crystal  space group  functional  result
CsCrP2O2Se4S  C2  r2SCAN+rVV10  hole mass 17° off the a-axis 0.55 m₀; hole mass 17° off the ab-plane normal 11 m₀
O4 Rb1 S1 Tl1  Cmcm, orthorhombic  r²SCAN  hole effective mass along the c axis 0.75 m₀; b-axis hole effective mass 0.94 m₀; hole mass along the a-axis 6.2 m₀
Li2 Nb1 S3  P$\bar{1}$, triclinic  r²SCAN  hole mass 16° off [11$\bar{1}$] 1.4 m₀; hole mass 6° off [101] 2.1 m₀; hole mass 13° off [1$\bar{1}$$\bar{1}$] 7.1 m₀
Ca2TeI2  R-3m  r2SCAN+rVV10  m$_{h}$* (ab plane) 0.72 m₀; hole effective mass along the c axis 13 m₀
Pb2PdO6  Pnnm  r²SCAN  b-axis hole effective mass 1.5 m₀; hole mass along the a-axis 3.5 m₀; hole effective mass along the c axis 36 m₀
Cl6 Cs1 Ho1 Pb1  P312, trigonal  r2SCAN+rVV10  m$_{h}$* (ab plane) 6.7 m₀; hole effective mass along the c axis 23 m₀
K3Mn2Cl7  I4/mmm  r2SCAN+U+rVV10  m$_{h}$* (ab plane) 7.2 m₀; hole effective mass along the c axis 4.4 m₀
Ba3UN4  Fmm2  r²SCAN  b-axis hole effective mass 0.39 m₀; hole mass along the a-axis 1.3 m₀; hole effective mass along the c axis 2.9 m₀
C$_{11}$H$_{16}$Cl$_{2}$N$_{2}$O$_{2}$Zn  P$\bar{1}$, triclinic  r2SCAN+rVV10  hole mass 4° off [110] 3.0 m₀; hole mass 4° off the ab-plane normal 9.8 m₀
O4 Ru1  C2/c, monoclinic  r2SCAN+rVV10  b-axis hole effective mass 4.3 m₀; hole mass 12° off the ab-plane normal 5.0 m₀; hole mass 12° off the a-axis 7.0 m₀
hedenbergite (CaFeSi$_{2}$O$_{6}$)  -  r2SCAN+U  hole effective mass along the c axis 5.4 m₀
ordered Rb$_{1.5}$K$_{0.5}$TeO$_{3}$  P$\bar{3}$m1, trigonal  r²SCAN  m$_{h}$* (ab plane) 12 m₀; hole effective mass along the c axis 7.4 m₀
NaLiTb2Se4  Imma  r²SCAN  hole mass along the a-axis 0.79 m₀; hole effective mass along the c axis 1.1 m₀; b-axis hole effective mass 1.4 m₀
C$_{10}$H$_{16}$ClN  P2$_{1}$, monoclinic  r2SCAN+rVV10  b-axis hole effective mass 3.0 m₀; hole mass along the a-axis 3.9 m₀; effective mass of holes along c* 26 m₀
Sr2LaRuO6  P21/c  r²SCAN  b-axis hole effective mass 2.3 m₀; hole mass along the a-axis 3.2 m₀; effective mass of holes along c* 32 m₀
Ba1 In2 Se4  Cccm, orthorhombic  r2SCAN+rVV10  b-axis hole effective mass 0.90 m₀; hole effective mass along the c axis 1.3 m₀; hole mass along the a-axis 1.4 m₀
C16H17N  P21  r2SCAN+rVV10  hole mass along the a-axis 3.0 m₀; b-axis hole effective mass 17 m₀
SrSiO3  P-1  r²SCAN  hole mass 37° off the a-axis 1.2 m₀; hole effective mass m$_{h}$* at 39° from the b* axis 22 m₀
F3 O4 S1 V1  Pbcn, orthorhombic  r2SCAN+rVV10  b-axis hole effective mass 4.1 m₀; hole effective mass along the c axis 5.6 m₀
Cs1 K1 Te1  P4/nmm, tetragonal  r2SCAN+rVV10  m$_{h}$* (ab plane) 1.5 m₀; hole effective mass along the c axis 11 m₀
Ag2 F5 Rb1  C2/c, monoclinic  r²SCAN  b-axis hole effective mass 3.5 m₀; hole mass 19° off [101] 5.4 m₀; hole mass 8° off [10$\bar{1}$] 16 m₀
Cl3 Na1 Zn1  C2/c, monoclinic  r2SCAN+rVV10  hole mass along the a-axis 5.2 m₀; b-axis hole effective mass 12 m₀; effective mass of holes along c* 24 m₀
Ni1 O9 P2 W1  Pnma, orthorhombic  r2SCAN+U  b-axis hole effective mass 2.0 m₀; hole mass along the a-axis 13 m₀; hole effective mass along the c axis 42 m₀
Ba1 Br6 Cd1 Hg1  P312, trigonal  r2SCAN+rVV10  m$_{h}$* (ab plane) 3.1 m₀; hole effective mass along the c axis 4.7 m₀